Simulation summary

| Compound | Space group | System | Method | Remark | Transition level above valence band (+1/-1) [eV] | Transition level below conduction band (+1/-1) [eV] | Transition level above valence band (-1/-2) [eV] | Transition level below conduction band (-1/-2) [eV] | Transition level above valence band (-2/-3) [eV] | Transition level below conduction band (-2/-3) [eV] |
|---|---|---|---|---|---|---|---|---|---|---|
| ordered Hf0.5Zr0.5O2 | Cmmm, No. 65 | Ag(Hf) center | DD-RSH-CAM | less sure for a partly filled d or f shell | 1.25 | 5.27 | 2.16 | 4.36 | 3.10 | 3.42 |